Computed values

formula, space group, case, method, result
PtInGa2, "Cmcm, #63", -, DFT (r2SCAN), elastic constant C44 48.7 GPa; elastic constant C55 67.6 GPa; elastic constant C66 25.9 GPa
Ag2PdAlF6, "P-1, #2", -, r2SCAN shifted to the HSE06 gap, "n(589 nm) at 46° from the b axis 1.77; n (λ = 589 nm, E at 43° to a) 1.83; index of refraction at 589 nm for light polarized 10° from the c-axis 2.13"
Li8Sb2Te, Immm, -, DFT (r2SCAN), effective hole mass parallel to a 0.21 m₀; hole effective mass along b 0.70 m₀; hole effective mass along the c axis 29 m₀
ScGe3, "Pm-3m, #221", -, DFT (r2SCAN), average Bader volume per Sc atom 11.2 Å3; average Bader volume per Ge atom 20.3 Å3
Ca6IrAu2, "P2_1/c, #14", -, DFT (r2SCAN), average Bader charge of Ca 1.17 e; average Bader charge of Ir -2.53 e; average Bader charge of Au -2.25 e
Ta7Te12, "C2/m, #12", -, r2SCAN+rVV10, average Bader charge of Ta 1.21 e; average Bader charge of Te -0.71 e
Ag5ZnGa6, "C2/m, #12", -, DFT (r2SCAN), ΔE_f 0.06 eV per atom
TiRh5Si, "P4/mmm, #123", -, DFT (r2SCAN), titanium 3d density of states at the Fermi energy per eV per titanium atom 0.62; rhodium 4d density of states at the Fermi energy per eV per rhodium atom 0.68; silicon 3p density of states at the Fermi energy per eV per silicon atom 0.26
Mg2RhBi5, "Cmcm, #63", -, r2SCAN+rVV10, ΔE_f -0.11 eV per atom
K2LiIrF6, "Fm-3m, #225", 193Ir Mössbauer spectroscopy, DFT (r2SCAN), iridium isomer shift referenced to metallic iridium -3.02 mm/s; ΔE_Q(Ir) 0.00 mm/s
Pt6Cu5Ga, "Immm, #71", -, DFT (r2SCAN), platinum 5d density of states at the Fermi energy per eV per platinum atom 0.40; copper 3d density of states at the Fermi energy per eV per copper atom 0.23; gallium 4s density of states at the Fermi energy per eV per gallium atom 0.077; gallium 4p density of states at the Fermi energy per eV per gallium atom 0.20
LaGe2, Cmmm, -, DFT (r2SCAN), ratio of absorption cross-section to particle volume for a small sphere suspended in water at wavelengths of 400 to 700 nm 15 μm²/μm³; ratio of absorption cross-section to particle volume for a small sphere suspended in water at wavelengths of 700 to 1350 nm 6.0 μm²/μm³
ordered Hf0.9375Zr0.0625, "P-6m2, #187", -, DFT (r2SCAN), unscreened plasma frequency 4.08 eV; square root of the mean-square Fermi velocity 4.82 ×10⁵ m/s; product of resistivity and mean free path 14.9 ×10⁻¹⁶ Ω m²; smallest principal plasma frequency 4.06 eV; maximum plasma energy ħω_p 4.11 eV; ρλ product along the best axis 13.7 ×10⁻¹⁶ Ω m²
Ca2MnNi4Ge3, P-4m2, -, DFT (r2SCAN), bulk modulus B 104 GPa
AcBrF2, Cmcm, -, DFT (r2SCAN), m_e* 0.41 m₀
CrAu8Ga2, C2/m, -, DFT (r2SCAN), 4p orbital population per Ga atom (occupied states) 2.4; occupied Ga 4p band centre relative to E_F -4.39 eV
SrRh2H7, "Cmmm, #65", -, DFT (r2SCAN), electronic DOS at the Fermi energy 0.075 per eV per atom
LiNbSeS, "P-3m1, #164", -, DFT (r2SCAN), convex hull distance ΔE_hull 10 meV/atom; E_coh 4.74 eV per atom; density 5.14 g/cc
Cs2KUCl6, "Fm-3m, #225", -, r2SCAN+U, m_e* 0.46 m₀
Sn4AsTe3, P4/mmm, -, r2SCAN+rVV10, Re(ε) at 633 nm -27; Im(ε) at 633 nm 47
Cs2LiRhH6, P-3m1, -, DFT (r2SCAN), bulk modulus B 18 GPa
YCo3C, Pm-3m, -, DFT (r2SCAN), average Bader charge of Y 1.58 e; average Bader charge of Co -0.06 e; average Bader charge of C -1.38 e
K6Na15Tl18H, "Pm-3, #200", -, DFT (r2SCAN), volume per atom 30.3 Å³ per atom
Ba2LaAlTe5, Cmc21, -, r2SCAN+rVV10, principal EFG component V_zz at the La site 0.92 ×10²¹ V/m²; EFG asymmetry (La) 0.57; magnitude of the La quadrupole coupling constant 4.59 MHz; highest ν_NQR(La) 0.950 MHz; principal EFG component V_zz at the Al site -1.44 ×10²¹ V/m²; EFG asymmetry (Al) 0.19